Crystal; Space group; Functional; Magnetic moment per atom [Bohr magnetons per atom]
MoSi4Ti; Cccm, no. 66; DFT-PBEsol; 0.00